Calculated properties

Compound; Space group; Case; Theory; Remark; Result
HfTeH2; R3m; Sb atom occupying a Te lattice site, on 1 of 16 sublattice sites; r2SCAN+rVV10; doubtful; substitutional energy 1.33 eV
Sr2ZnPBi; P21/m; (010) face, 8.9 Å thick film; HISS+SOC; -; calculated E_gap 1.25 eV
ScCu4Ga3O8; P2/m; neutral O vacancy (site 3 of 4), calculated in a cell of 32 atoms; HSE06; -; "calculated max. energy gap near EF 2.589 eV; calculated HOMO-LUMO energy gap ΔEHL 2.589 eV"
Hf2PtNiSi2; R3m; Au atom occupying a Pt lattice site, on 1 of 4 sublattice sites; PBEsol; -; "calculated max. energy gap near EF 0.757 eV; calculated HOMO-LUMO energy gap ΔEHL 0.000 eV"
NbNiGe; I4/mmm; (001) surface, 6.4 Å film; HSEsol; doubtful: it includes the strain energy of another functional's geometry; surface energy per unit area 2.29 J/m^2
cation-ordered rocksalt Li3NbO4; -; Mo atom occupying a Nb lattice site, on 1 of 4 sublattice sites; r²SCAN; -; "lattice constant a 8.381 angstrom; avg. dopant–NN distance (3 neighbors) 1.875 angstrom; ΔV_atom/V_atom -0.565 %"
W2Mo8Cr; C2/m; (100) face, 15.3 Å thick film; PBEsol; -; surface energy per unit area 3.78 J/m^2
Ni3Bi2Te2; C2/m; (001) face, 11.5 Å thick film; r²SCAN; -; "avg. NN distance rNN 2.580 angstrom; film thickness t from the outermost nuclear positions 9.207 angstrom; minimum interatomic distance 2.441 angstrom"
Hf3PtS8; -; neutral S vacancy (site 4 of 4) in a sheet, calculated in a cell of 36 atoms; HISS; -; "calculated max. energy gap near EF 2.373 eV; calculated HOMO-LUMO energy gap ΔEHL 2.373 eV"
CsKLaBiSe4; P2/m; -; r²SCAN; -; "mean interatomic distance between cesium and its 6 nearest neighbouring atoms 3.519 angstrom; mean interatomic distance between potassium and its 6 nearest neighbouring atoms 3.514 angstrom"
MgHgI2; -; (11-20) film, about 8 Å thick (on the ordered crystal's own axes); rVV10; -; CBM depth below vacuum 3.31 eV
Hf2Pd3Ag; P4mm; neutral Ag vacancy, 24-atom cell; r²SCAN; -; "mean outward displacement of first-shell atoms from the defect site -0.044 angstrom; largest displacement magnitude among host-lattice atoms 0.046 angstrom"
SbS2; -; Bi atom occupying a S lattice site (next to 1 Sb) in a sheet, on 1 of 20 sublattice sites; r2SCAN+D4; -; "total magnetization of the cell 1 μ_B; maximum local spin moment 0.246 μ_B"
Y2Pd5Si2; P4/mmm; neutral Si vacancy, 36-atom cell, from the pure elements; PBEsol; -; formation enthalpy 2.55 eV
Y2Au2Bi; P4/mbm; (100) face, 7.9 Å thick film; MS-PBEl; -; calculated E_gap 0.00 eV
NiRu2Si2; Pmma; -; MACE-MPA-0 (machine-learned potential); -; volume per atom 13.7 Å³ per atom
TiTaCN; R3m; (11-20) face, 7.7 Å thick film; PBEsol; -; surface energy per unit area 3.30 J/m^2
In2Ga3Al2Sb7; Imm2; neutral Ga vacancy (site 1 of 3), 28 atoms per supercell, pure elements as reference; r²SCAN; doubtful; formation enthalpy 2.45 eV
As2OS2; P1; atomically thin sheet, 1L; LDA; -; effective mass of electrons 0.80 mₑ
Ta10Nb2Ru3; Cm; -; HISS; -; electronic density of states near the Fermi level (within about 0.4 eV) 0.498 states/eV per atom
ordered Hf0.5Ti1.5IrAl8; I4mm; -; PBEsol+D3(BJ)-ATM; -; E_form -0.47 eV/atom
Rb2TiF5; Immm; -; r²SCAN; -; maximum local spin moment 0.904 μ_B
BiSb3S2Te4; Pm; atomically thin sheet, 2L; r2SCAN+D4; doubtful; ionization energy 4.86 eV
HgMoIr2; P4/mmm; -; optB88-vdW; -; electronic density of states near the Fermi level (within about 0.4 eV) 0.617 states/eV per atom